Computed values

1. rhombohedral Cs4CeY3Se8 (R-3m): r²SCAN+rVV10 shifted to the HSE06 gap theoretical onset above band gap 2.00 eV, onset of direct absorption at 10 per μm 4.83 eV, direct absorption at 589 nm 0.00 per μm, efficiency of an ideal solar cell 0.5 μm thick by direct absorption 2.0 %
2. tetragonal Mg2ZrPd3 (P4/mmm): r2SCAN meta-GGA energy of formation -0.69 eV per atom
3. orthorhombic Ca4AuSn3 (Pmm2): r2SCAN meta-GGA permittivity at 633 nm (ε1) 3.5, permittivity at 633 nm (ε2) 13
4. monoclinic Cd(BF4)I (C2/m): r²SCAN+rVV10 hole mass (along b) 2.1 m_e, hole mass (at 4° from the normal to the ab plane) 4.6 m_e, hole mass (at 4° from a) 6.6 m_e
5. CsCdVBr6 (C2): r²SCAN+U+rVV10 shifted to the HSE06 gap refractive index at long wavelengths 1.81, electronic permittivity 3.26, refractive index at 589 nm 1.86, birefringence at long wavelengths 0.031, birefringence at 589 nm 0.045, Abbe number 16
6. tetragonal BaSr2Cu3O6 (P4/mmm): r2SCAN meta-GGA log moment slope with log volume 6.70, hydrostatic bulk modulus 87.3 GPa
7. Zn6InGa2 (P4/mmm): r2SCAN meta-GGA absorption of a small sphere in water (400 to 700 nm) 6.4 μm²/μm³, absorption of a small sphere in water (700 to 1350 nm) 1.2 μm²/μm³
8. tetragonal LaRh2B2 (I4/mmm): r2SCAN meta-GGA absorption of a small sphere in water (400 to 700 nm) 16 μm²/μm³, absorption of a small sphere in water (700 to 1350 nm) 5.7 μm²/μm³
9. La2Co3 (Immm): r2SCAN meta-GGA mean Bader basin volume (La) 23.0 Å³, mean Bader basin volume (Co) 17.8 Å³
10. monoclinic C12H15ClO3 (P21): HSE06 hybrid DFT theoretical band gap 5.37 eV
11. L12 ZrRh3 (Pm-3m): r2SCAN meta-GGA electrons per atom (filled shells, Zr 4d) 2.9, band centre from the Fermi level (filled shells, Zr 4d) -2.89 eV, electrons per atom (filled shells, Rh 4d) 8.2, band centre from the Fermi level (filled shells, Rh 4d) -2.61 eV
12. monoclinic BaSrPd (C2/m): r²SCAN+rVV10 field gradient Vzz (Ba) -1.51 ×10²¹ V/m², field gradient's asymmetry (Ba) 0.09, quadrupole coupling size (Ba) 8.62 MHz, highest NQR line (Ba) 4.32 MHz, field gradient Vzz (Sr) 0.28 ×10²¹ V/m², field gradient's asymmetry (Sr) 0.36
13. rhombohedral NiOsF6 (R-3): r²SCAN+U electrons per atom (filled shells, Ni 3d) 8.1, band centre from the valence band top (filled shells, Ni 3d) -4.19 eV, electrons per atom (filled shells, Os 5d) 5.4, band centre from the valence band top (filled shells, Os 5d) -3.94 eV, electrons per atom (filled shells, F 2p) 5.6, band centre from the valence band top (filled shells, F 2p) -5.93 eV
14. orthorhombic Mg2InSn3 (Cmmm): r2SCAN meta-GGA electrons per atom (filled shells, In 5s) 1.4, band centre from the Fermi level (filled shells, In 5s) -4.92 eV, electrons per atom (filled shells, In 5p) 2.0, band centre from the Fermi level (filled shells, In 5p) -4.08 eV, electrons per atom (filled shells, Sn 5s) 1.7, band centre from the Fermi level (filled shells, Sn 5s) -6.93 eV
15. orthorhombic In(SH)Se (Cmc21): r²SCAN+rVV10 quadrupole coupling size (S) 17.0 MHz, highest NQR line (S) 9.00 MHz
16. rhombohedral Cs3Gd2Cl9 (R-3c): r²SCAN+rVV10 Neel temperature 0.15 K, mean field temperature 3.1 K, Curie Weiss temperature -3.1 K, magnon bandwidth 0.083 meV, fastest magnon speed 0.042 km/s, slowest magnon speed 0.02 km/s
17. rhombohedral CaCd3Br8 (R-3m): HSE06 hybrid DFT theoretical least direct gap 4.10 eV, theoretical band gap with spin-orbit coupling 3.94 eV, theoretical least direct gap with spin-orbit coupling 3.94 eV
18. Sc2Pd3Si5 (Ibam): r2SCAN meta-GGA mean interband ε2 from 800 to 2500 nm 33
19. tetragonal Sc3MgPd2 (P4/mmm): r2SCAN meta-GGA elastic constant (C11) 140 GPa, elastic constant (C12) 74.3 GPa, elastic constant (C13) 58.6 GPa, elastic constant (C33) 85.2 GPa, elastic constant (C44) 44.6 GPa, elastic constant (C66) 42.4 GPa
20. orthorhombic Sb6O13 (Imm2): r2SCAN meta-GGA electron density of states mass 0.51 m_e, effective density of conduction states at 300 K 9.1e+18 per cm³, distance to the next conduction band 1.14 eV, hole mass 2.2 m_e, hole density of states mass 4.4 m_e, effective density of valence states at 300 K 2.3e+20 per cm³
21. orthorhombic La4GaSn3 (Pmm2): r2SCAN meta-GGA plasma frequency 2.10 eV, rms Fermi velocity 3.21 ×10⁵ m/s, resistivity times mean free path 39.0 ×10⁻¹⁶ Ω m², lowest plasma frequency 0.90 eV, highest plasma frequency 3.27 eV, resistivity times mean free path along best axis 16.8 ×10⁻¹⁶ Ω m²
22. monoclinic NdBiI6 (C2): r²SCAN+rVV10 hole density of states mass 4.1 m_e, effective density of valence states at 300 K 2.1e+20 per cm³, distance to the next valence band 0.01 eV
23. triclinic C4H4ON2S (P-1): r²SCAN+rVV10 shifted to the HSE06 gap onset of direct absorption at 1 per μm 4.13 eV, theoretical onset above band gap 0.14 eV, onset of direct absorption at 10 per μm 4.25 eV, direct absorption at 589 nm 0.00 per μm, efficiency of an ideal solar cell 0.5 μm thick by direct absorption 0.0 %
24. monoclinic Gd3BiO3 (C2/m): r2SCAN meta-GGA shear modulus 43.8 GPa, Young's modulus 114 GPa, Poisson ratio 0.30, density 8.81 g/cm³, hydrostatic bulk modulus 96.1 GPa, universal anisotropy index 0.16
25. tetragonal VFePdPt (I-4m2): r2SCAN meta-GGA magnetisation 0.25 T, spin polarisation at Fermi level -61 %
26. YAgAl3 (I-4m2): r2SCAN meta-GGA energy of formation -0.38 eV per atom
27. orthorhombic LaV2O6(IO3) (Pbcm): r²SCAN shifted to the HSE06 gap onset of direct absorption at 1 per μm 4.04 eV, theoretical onset above band gap 0.09 eV, onset of direct absorption at 10 per μm 4.40 eV, direct absorption at 589 nm 0.00 per μm, efficiency of an ideal solar cell 0.5 μm thick by direct absorption 0.0 %
28. tetragonal La2Pt4SnSb3 (P-4m2): r2SCAN meta-GGA states at the Fermi level per eV per atom of its element (Sb 5p) 0.33
29. tetragonal YPt2CuAl (I-4m2): r2SCAN meta-GGA states at Fermi level with spin-orbit coupling 0.41 per eV per atom, cohesive energy with spin-orbit coupling 5.29 eV/atom
30. NaLiUF6 (P42nm): r²SCAN+U shifted to the HSE06 gap refractive index at long wavelengths 1.48, electronic permittivity 2.20, refractive index at 589 nm 1.49, birefringence at long wavelengths 0.027, birefringence at 589 nm 0.028, Abbe number 67
31. antiperovskite Rb3AuO (Pm-3m): r²SCAN+rVV10 distance to the next valence band 0.00 eV
32. tetragonal CeNpS4 (P4/mmm): r2SCAN meta-GGA electrons per atom (filled shells, S 3p) 4.4, band centre from the valence band top (filled shells, S 3p) -2.01 eV